Computed values

We ran DFT-LDA on a (11-20) film of Sc2Al (about 7 Å thick) and found that its N(E) within ~0.2 eV of EF is 1.384 states/eV per atom. When the (10-10) surface plane of AlSc2N3 (P-3m1) (10.8 Å thick film) is calculated with PW91 (remark: doubtful: it includes the strain energy of another functional's geometry), the E_surf is 2.92 J m-2. When WHfN2 (P-6m2) is calculated with DFT (PBE), the Debye temperature derived from elastic moduli is 540.5 K. We ran DFT (PBEsol) on ordered Sn1.5Ge1.5N4 (P-6) and found that its lattice parameter a is 8.415 Å, its c lattice constant is 3.244 Å, its ρ_calc is 5.726 g/cm³, its mean NN distance is 1.898 Å and its mean nearest-neighbour (NN) distance of nitrogen for a coordination number of 3 is 1.947 Å.